First-principles data

PET-MAD-S 1.6 (machine-learned potential) gives Y2TaNbSn2 (#115) an atomic volume of 24.0 Å^3/atom.
MACE-MPA-0 (machine-learned potential) gives Co3Pt2 (P-3m1) (-1.5% biaxial strain in the (0001) plane) an atomic volume of 13.0 Å^3/atom.
MACE-MPA-0 (machine-learned potential) predicts that MgHf2N (#160) has an atomic volume of 17.1 Å^3/atom.
optB88-vdW predicts that rhombohedral UCaO4 has an atomic volume of 12.9 Å^3/atom.